DFT results

When the (10-10) TlNO2 surface (space group P3121) (6.4 Å film) is calculated with MACE-MPA-0 (machine-learned potential), the surface energy is 0.07 J/m2.
When the (110) rock-salt PbTe surface (space group Fm-3m) (13.7 Å film) is calculated with DFT (LDA), the electron affinity is 4.25 eV. In experiments on PbTe (cubic, Fm-3m), the electron affinity is 4.6 eV (298 K).
We ran DFT-r2SCAN on the (001) surface of Ca-Mg-Ag compound CaMg4Ag2 (space group P42/mnm) (9.1 Å film) and found that its work function is 3.54 eV.
When the Ta-Mn compound Ta5Mn (space group Cmmm) is calculated with PET-OMat-S (machine-learned potential), the volume is 17.0 Å³/atom.
When the (110) surface of NaCaP (space group F-43m) (4.7 Å film) is calculated with sX-LDA, the calculated smallest direct gap is 1.583 eV.
We ran DFT-PBEsol on the La-Ru-Ir compound La4RuIr (space group Cmmm) and found that its volume is 31.6 Å³/atom.
When the lanthanum copper gallium germanide La2Cu3GaGe4 (space group P-4m2) is calculated with HSE12, the density of states within about 0.4 eV of the Fermi level is 0.161 states/eV per atom.
When the Co-Pd-Ni compound Co4Pd2Ni (space group R3m) is calculated with DFT-PBEsol, the calculated band gap is 0.00 eV.
When ordered Hf0.5Ti1.5Mn (space group P4/mmm) is calculated with PET-OMat-S (machine-learned potential), the shear modulus (Hill average) is 36.58 GPa, the Young's modulus (Hill average) is 99.93 GPa, the elastic constant C11 is 231.1 GPa, the elastic constant C12 is 83.32 GPa, the elastic constant C13 is 83.36 GPa and the elastic constant C33 is 168.9 GPa.
When the (001) surface of ZrNbSb (space group I4/mmm) (22.3 Å film) is calculated with AM05, the work function is 3.10 eV.
We ran DFT-PBEsol on the (110) surface of zirconium cobalt silicide Zr2Co3Si4 (space group Cmce) (4.8 Å film) and found that its density of states within about 0.2 eV of the Fermi level is 0.879 states/eV per atom.
We ran DFT (LDA) on H8N2IBr (space group P4mm) and found that its volume is 11.2 Å³/atom.
When the zirconium palladium selenide Zr2PdSe6 (space group C2/m) is calculated with PET-OMAD-S (machine-learned potential), the volume is 21.0 Å³/atom.
We ran PET-OMat-S (machine-learned potential) on a Pb atom occupying a Na lattice site in sodium beryllium arsenide NaBeAs (space group P63/mmc) (1 in 8) and found that its substitution energy is 1.39 eV.
When a sheet of Sb2S2Te (space group R-3m) (3 layers) is calculated with HSE06+D3, the cleavage energy is 0.23 J/m2.
When Co substituting for Al in Cu3AlTe4 (space group P-43m) (1 in 4) is calculated with DFT-PBEsol (remark: doubtful), the substitution energy is 0.97 eV.
We ran DFT-r2SCAN on a neutral B vacancy in TlCoB2O6 (space group R-3) (30-atom cell) and found that its net spin moment of the cell is 3 μB and its largest spin moment on one atom is 0.509 μB.
We ran DFT-HSE06 on the (11-20) surface of La-Pt-Al compound La2PtAl (space group R3m) (11.3 Å film) and found that its density of states within about 0.2 eV of the Fermi level is 0.721 states/eV per atom.
When Ta4WMo (space group P4/mmm) is calculated with DFT-PBEsol, the bulk modulus is 233 GPa.
We ran rev-vdW-DF2 on a Hf atom occupying a Zr lattice site in ZrTeSe4 (space group P2/m) (1 in 4) and found that its onset of strong absorption (10 per μm) is 1.248 eV, its reflectance at 589 nm is 50.47 %, its refractive index at 589 nm is 4.072, its extinction coefficient at 589 nm is 2.675, its refractive index at 193 nm is 1.223 and its extinction coefficient at 193 nm is 1.655.
We ran PET-MAD-S 1.6 (machine-learned potential) on a Pb atom occupying an Al lattice site (site 3 of 4) in Ga2Al4P5As (space group Cm) (1 in 12) and found that its substitution energy is 2.25 eV.
We ran DFT-HSE06 on the (100) surface of sodium chromium oxide Na2CrO4 (space group I-42m) (13.8 Å film) and found that its surface energy is 0.29 J/m2.
When an Al atom occupying an In lattice site (8-fold site) in Ir-In compound IrIn3 (space group P42/mnm) (1 in 24) is calculated with PET-OMAD-S (machine-learned potential), the substitution energy is -0.34 eV.
We ran DFT-HSE06 on SrCO3 (space group Ama2) and found that its calculated band gap is 6.29 eV.
When the Nb-Co compound Nb5Co (space group Cmmm) is calculated with DFT (LDA), the density of states within about 0.2 eV of the Fermi level is 0.923 states/eV per atom.
We ran DFT-HSE06 on the gold gallium germanide Au5Ga2Ge2 (space group C2/m) and found that its density of states within about 0.4 eV of the Fermi level is 0.296 states/eV per atom.
We ran TM on the Ti-Nb-Mo compound TiNb2Mo6 (space group P-31m) and found that its formation energy is -0.09 eV/atom.
We ran BEEF-vdW on the (100) ordered Cd0.6Zn0.4Se0.2Te0.8 surface (space group I-4m2) (4.4 Å film) and found that its ionization potential is 5.47 eV.
When the (110) surface of YbPdBi (space group F-43m) (11.7 Å film) is calculated with HSE03, the work function is 3.83 eV.
We ran DFT-PBEsol on a Cl atom occupying a F lattice site (site 5 of 5) in AgSeF5 (space group Cc) (5% Cl) (remark: doubtful: a label or description may not fit the structure that was computed) and found that its mean distance from the doped site to its nearest neighbour is 2.415 Å.
When YTaN2O (space group Pmc21) is calculated with HSE12+SOC (remark: doubtful), the electron effective mass is 1.02 m_e.
When an As atom occupying a Si lattice site in cobalt copper silicide Co2CuSi2 (space group P4/mbm) (1 in 12) is calculated with HSE12, the density of states within about 0.4 eV of the Fermi level is 0.178 states/eV per atom.